First-principles data

[HSE06 ΔSCF on r2SCAN geometries] α-Al2O3, point defect C_{O}, charge +4, atom: Al with 5 O at 1.73 to 2.26 Å and 1 C at 2.16 Å, 2.1 Å from the defect (remark: such values missed their lab check, which had only other elements; metastable, as the same atoms form a lower defect): core-level Al 2p binding-energy shift (relative to the perfect crystal) = 2.09 eV
[r2SCAN ΔSCF] w-AlN, C_{N}–Hf_{Al}, charge 0, atom: Al with 3 N at 1.90 to 1.91 Å and 1 C at 1.92 Å, 1.9 Å from the defect (remark: such values missed their lab check, which had only other elements): core-level Al 2p binding-energy shift (relative to the perfect crystal) = -0.60 eV, initial-state part of the Al 2p shift (relative to the perfect crystal) = -0.44 eV, final-state (screening) part of the Al 2p shift (relative to the perfect crystal) = -0.16 eV
[r2SCAN ΔSCF on HSE06 geometries] fully strained Al0.25Ga0.75N epilayer on GaN(0001), Al atom (bonded to 3 N at 1.85 to 1.86 Å; 2.0 Å from the defect's centre; 3.5 Å into the Al0.25Ga0.75N from the interface at the N face (000-1) of GaN) at an N vacancy (charge +1; 4.1 Å into the Al0.25Ga0.75N from the interface at the N face (000-1) of GaN) in a stack (remark: atoms' shifts narrowly missed their lab check; one small model of the interface; the alloy is an ordered stand-in; the frozen core made Al's shifts 12% off in test molecules): core-level Al 2p binding-energy shift (relative to the mean line inside the Al0.25Ga0.75N without the defect) = 0.71 eV
[r2SCAN ΔSCF on HSE06+D3(BJ) geometries] amorphous Al2O3 on monolayer MoS2, Al atom (bonded to 3 O at 1.71 to 1.86 Å and 1 S at 2.23 Å; bonded to the added S; 2.1 Å into the amorphous Al2O3 from the interface) at S on O's site (charge 0; 1.0 Å into the amorphous Al2O3 from the interface) in a stack (remark: atoms' shifts narrowly missed their lab check; one small model of the interface; the frozen core made Al's shifts 12% off in test molecules): core-level Al 2p binding-energy shift (relative to the same atom without the defect) = -0.27 eV
[r2SCAN ΔSCF] a-Al2O3 between molybdenum (110) contacts, Al atom (bonded to 5 O at 1.80 to 1.99 Å; 5.0 Å into the amorphous Al2O3 from the electrode's outer plane) in a stack (remark: atoms' shifts narrowly missed their lab check; one small model of the interface; the stack has a lower, rebuilt form; the shift's zero is unsure by a few tenths of an eV; the frozen core made Al's shifts 12% off in test molecules): core-level Al 2p binding-energy shift (relative to the mean line 3 to 5.5 Å from the metal in the amorphous Al2O3) = 0.21 eV
[r2SCAN ΔSCF on HSE06 geometries] amorphous Al2O3/amorphous In3GaZn2O8 heterostructure, Al atom (bonded to 4 O at 1.73 to 1.83 Å; 2.4 Å from the defect's centre; 0.8 Å into the amorphous Al2O3 from the interface) at an O vacancy with added H (charge +3; 1.2 Å into the amorphous In3GaZn2O8 from the interface) in a stack (remark: atoms' shifts narrowly missed their lab check; one small model of the interface; includes a wider rearrangement of the stack; atoms move off their sites; the passivant doesn't stay bonded at the defect; the frozen core made Al's shifts 12% off in test molecules): core-level Al 2p binding-energy shift (relative to the same atom without the defect) = 1.97 eV
[r2SCAN ΔSCF] ordered Hf0.5Zr0.5O2 (No. 7), Al_{Hf}–Ta_{Hf}, polar orthorhombic phase, Hf and Zr in alternate (001) planes, charge 0, atom: Al with 6 O at 1.89 to 2.14 Å, part of the defect (remark: such values missed their lab check, which had only other elements): core-level Al 2p binding-energy shift (relative to Al on Hf's site at charge -1) = 0.04 eV, initial-state part of the Al 2p shift (relative to Al on Hf's site at charge -1) = 0.03 eV, final-state (screening) part of the Al 2p shift (relative to Al on Hf's site at charge -1) = 0.01 eV
[r2SCAN ΔSCF on HSE06 geometries] amorphous Al2O3/amorphous InGa3Zn2O8 heterostructure, Al atom (bonded to 1 H at 1.64 Å and 3 O at 1.72 to 1.78 Å; bonded to the added H; 1.8 Å into the amorphous Al2O3 from the interface) at an O vacancy with added 2 H (charge +2; 0.1 Å into the amorphous Al2O3 from the interface) in a stack (remark: atoms' shifts narrowly missed their lab check; one small model of the interface; includes a wider rearrangement of the stack; the frozen core made Al's shifts 12% off in test molecules): core-level Al 2p binding-energy shift (relative to the same atom without the defect) = 0.73 eV